DFT results

DFT-r2SCAN predicts that a (11-20) film of NiSn (about 14 Å thick, with Al for the outermost Sn) has a work function of 4.3 eV.
DFT-PBEsol predicts that the (101) surface of Pt4Cu [I4/m] (9.8 Å film) has a work function of 5.3 eV.
DFT-HSE06 gives the (010) face of NbW3Mo6 [P2_1/m] (8.9 Å thick film) a work function of 4.7 eV.
DFT-PBEsol predicts that the (0001) face of InSn3 [P6_3/mmc] (10.9 Å thick film) has a work function of 4.1 eV.
r2SCAN+SOC gives the (11-20) surface of RhTeS2 [R-3m] (10.6 Å film) a work function of 4.7 eV.
DFT-HSE06 predicts that a (100) film of FeIrB (about 8 Å thick (on the ordered crystal's own axes), with Mn for the outermost Fe) has a work function of 4.6 eV.
vdW-DF3-opt2 gives the (101) face of BaCa [P4/nmm] (8.3 Å thick film) a work function of 2.7 eV.
DFT-PBEsol predicts that the (110) face of RhCu5 [P4/mmm] (11.0 Å thick film) has a work function of 4.8 eV.